DFT results

compound & system & method & result \\
\hline
an isolated pair of neutral Na and Ca atoms & lowest electronic state found, spin-unrestricted & scalar-relativistic r²SCAN & expectation value of S² at a separation of 0.125 Å 0.75; expectation value of S² at a separation of 0.15 Å 0.75; expectation value of S² at a separation of 0.2 Å 0.75; expectation value of S² at a separation of 0.25 Å 0.75; expectation value of S² at a separation of 0.3 Å 0.75; expectation value of S² at a separation of 0.35 Å 0.75 \\
pair of neutral La and Tl atoms in vacuum & spin treatment: unrestricted, state: lowest found & scalar-relativistic r²SCAN & expectation value of S² at a separation of 1.5 Å 0.00; expectation value of S² at a separation of 1.6 Å 0.00; expectation value of S² at a separation of 1.8 Å 0.00; expectation value of S² at a separation of 2 Å 0.00; expectation value of S² at a separation of 2.2 Å 0.00; expectation value of S² at a separation of 2.4 Å 2.02 \\
pair of neutral Cd and Te atoms in vacuum & spin treatment: unrestricted, state: lowest found & scalar-relativistic r²SCAN & expectation value of S² at a separation of 2.4 Å 0.00; expectation value of S² at a separation of 2.6 Å 0.00 \\
pair of neutral S and W atoms in vacuum & spin treatment: unrestricted, state: lowest found & scalar-relativistic r²SCAN & expectation value of S² at a separation of 0.6 Å 0.00; expectation value of S² at a separation of 0.7 Å 2.01; expectation value of S² at a separation of 0.8 Å 0.00; expectation value of S² at a separation of 0.9 Å 0.00; expectation value of S² at a separation of 1 Å 0.00; expectation value of S² at a separation of 1.1 Å 0.00 \\
pair of neutral Lu and Pt atoms in vacuum & spin treatment: unrestricted, state: lowest found & scalar-relativistic r²SCAN & expectation value of S² at a separation of 1.6 Å 0.76; expectation value of S² at a separation of 1.8 Å 0.76; expectation value of S² at a separation of 2 Å 0.76 \\
pair of neutral Ne and I atoms in vacuum & spin treatment: unrestricted, state: lowest found & scalar-relativistic r²SCAN & expectation value of S² at a separation of 1.8 Å 0.75; expectation value of S² at a separation of 2 Å 0.75; expectation value of S² at a separation of 2.2 Å 0.75; expectation value of S² at a separation of 2.4 Å 0.76; expectation value of S² at a separation of 2.6 Å 0.76; expectation value of S² at a separation of 2.8 Å 0.76 \\
pair of neutral Sr and Cd atoms in vacuum & spin treatment: unrestricted, state: lowest found & scalar-relativistic r²SCAN & expectation value of S² at a separation of 2.2 Å 2.01; expectation value of S² at a separation of 2.4 Å 2.01; expectation value of S² at a separation of 2.6 Å 2.01; expectation value of S² at a separation of 2.8 Å 0.00; expectation value of S² at a separation of 3 Å 0.00; expectation value of S² at a separation of 3.25 Å 0.00 \\
pair of neutral Zn and Br atoms in vacuum & spin treatment: unrestricted, state: lowest found & scalar-relativistic r²SCAN & expectation value of S² at a separation of 2 Å 0.75; expectation value of S² at a separation of 2.2 Å 0.75 \\
an isolated pair of neutral F and Zr atoms & lowest electronic state found, spin-unrestricted & scalar-relativistic r²SCAN & expectation value of S² at a separation of 1.6 Å 3.75 \\
an isolated pair of neutral Na and Se atoms & lowest electronic state found, spin-unrestricted & scalar-relativistic r²SCAN & expectation value of S² at a separation of 1.8 Å 0.75; expectation value of S² at a separation of 2 Å 0.76; expectation value of S² at a separation of 2.2 Å 0.76 \\
an isolated pair of neutral O and Ir atoms & lowest electronic state found, spin-unrestricted & scalar-relativistic r²SCAN & expectation value of S² at a separation of 0.5 Å 3.76; expectation value of S² at a separation of 0.6 Å 3.76; expectation value of S² at a separation of 0.7 Å 0.76; expectation value of S² at a separation of 0.8 Å 0.76; expectation value of S² at a separation of 0.9 Å 0.76; expectation value of S² at a separation of 1 Å 0.75 \\
pair of neutral Be and Pd atoms in vacuum & spin treatment: unrestricted, state: lowest found & scalar-relativistic r²SCAN & expectation value of S² at a separation of 0.4 Å 0.00; expectation value of S² at a separation of 0.45 Å 0.00; expectation value of S² at a separation of 0.5 Å 0.00; expectation value of S² at a separation of 0.6 Å 0.00; expectation value of S² at a separation of 0.7 Å 0.00; expectation value of S² at a separation of 0.8 Å 0.00 \\
pair of neutral Ca and Rh atoms in vacuum & spin treatment: unrestricted, state: lowest found & scalar-relativistic r²SCAN & expectation value of S² at a separation of 2 Å 0.76 \\
pair of neutral Sb and Ta atoms in vacuum & spin treatment: unrestricted, state: lowest found & scalar-relativistic r²SCAN & expectation value of S² at a separation of 0.4 Å 6.01; expectation value of S² at a separation of 0.45 Å 2.00; expectation value of S² at a separation of 0.5 Å 0.79; expectation value of S² at a separation of 0.6 Å 0.00; expectation value of S² at a separation of 0.7 Å 0.00; expectation value of S² at a separation of 0.8 Å 0.00 \\
pair of neutral Mn and Rh atoms in vacuum & spin treatment: unrestricted, state: lowest found & scalar-relativistic r²SCAN & expectation value of S² at a separation of 0.6 Å 2.02; expectation value of S² at a separation of 0.7 Å 6.03; expectation value of S² at a separation of 0.8 Å 6.06; expectation value of S² at a separation of 0.9 Å 6.09; expectation value of S² at a separation of 1 Å 2.19; expectation value of S² at a separation of 1.1 Å 2.01 \\
pair of neutral Mn and Co atoms in vacuum & spin treatment: unrestricted, state: lowest found & scalar-relativistic r²SCAN & expectation value of S² at a separation of 0.6 Å 6.00; expectation value of S² at a separation of 0.7 Å 6.03; expectation value of S² at a separation of 0.8 Å 6.03; expectation value of S² at a separation of 0.9 Å 2.18; expectation value of S² at a separation of 1 Å 2.01; expectation value of S² at a separation of 1.1 Å 2.01 \\
pair of neutral C and Ti atoms in vacuum & spin treatment: unrestricted, state: lowest found & scalar-relativistic r²SCAN & expectation value of S² at a separation of 0.35 Å 1.00; expectation value of S² at a separation of 0.4 Å 1.00; expectation value of S² at a separation of 0.45 Å 1.00; expectation value of S² at a separation of 0.5 Å 1.00; expectation value of S² at a separation of 0.6 Å 2.00; expectation value of S² at a separation of 0.7 Å 2.00 \\
pair of neutral C and La atoms in vacuum & spin treatment: unrestricted, state: lowest found & scalar-relativistic r²SCAN & expectation value of S² at a separation of 1.6 Å 0.75 \\
pair of neutral S and Se atoms in vacuum & spin treatment: unrestricted, state: lowest found & scalar-relativistic r²SCAN & expectation value of S² at a separation of 1.8 Å 2.01; expectation value of S² at a separation of 2 Å 2.01 \\
pair of neutral Cd and Tl atoms in vacuum & spin treatment: unrestricted, state: lowest found & scalar-relativistic r²SCAN & expectation value of S² at a separation of 2.6 Å 0.76; expectation value of S² at a separation of 2.8 Å 0.76 \\
pair of neutral Br and Ta atoms in vacuum & spin treatment: unrestricted, state: lowest found & scalar-relativistic r²SCAN & expectation value of S² at a separation of 0.35 Å 0.00; expectation value of S² at a separation of 0.4 Å 2.01; expectation value of S² at a separation of 0.45 Å 2.00; expectation value of S² at a separation of 0.5 Å 0.00; expectation value of S² at a separation of 0.6 Å 0.00; expectation value of S² at a separation of 0.7 Å 0.00 \\
pair of neutral Cl and Re atoms in vacuum & spin treatment: unrestricted, state: lowest found & scalar-relativistic r²SCAN & expectation value of S² at a separation of 1.3 Å 0.00; expectation value of S² at a separation of 1.4 Å 2.01; expectation value of S² at a separation of 1.5 Å 6.03; expectation value of S² at a separation of 1.6 Å 6.03; expectation value of S² at a separation of 1.8 Å 6.03; expectation value of S² at a separation of 2 Å 6.03 \\
pair of neutral Y and Au atoms in vacuum & spin treatment: unrestricted, state: lowest found & scalar-relativistic r²SCAN & expectation value of S² at a separation of 0.35 Å 2.01; expectation value of S² at a separation of 0.4 Å 2.01; expectation value of S² at a separation of 0.45 Å 6.01; expectation value of S² at a separation of 0.5 Å 6.01; expectation value of S² at a separation of 0.6 Å 6.01; expectation value of S² at a separation of 0.7 Å 2.10 \\
pair of neutral Se and Mo atoms in vacuum & spin treatment: unrestricted, state: lowest found & scalar-relativistic r²SCAN & expectation value of S² at a separation of 1.3 Å 2.01; expectation value of S² at a separation of 1.4 Å 1.01; expectation value of S² at a separation of 1.5 Å 1.01; expectation value of S² at a separation of 1.6 Å 1.01; expectation value of S² at a separation of 1.8 Å 6.03; expectation value of S² at a separation of 2 Å 6.07 \\